First-principles data

compound	theory	P-O distance to the leaving ligand in the reactant [Å]	total Wiberg-Mayer bond order to the leaving ligand	relaxed force constant of the bond that breaks [N/m]	Bader charge on the leaving ligand in the reactant [e]	electronic dissociation energy to unrelaxed fragments [kJ/mol]
gas-phase reaction PMe2(OEt) → PMe2 + OEt	PBE0-D3(BJ)	1.654	0.82	396	-0.77	355